According to DFT (r2SCAN), Hf4ZnP (I422) has a bulk modulus of 138 GPa. At the hybrid DFT (HSE06) level, Fr$_2$Rb$_3$H$_5$ (C2/m) shows a theoretical least direct gap of 3.43 eV, a theoretical band gap with spin-orbit coupling of 3.39 eV and a theoretical least direct gap with spin-orbit coupling of 3.41 eV.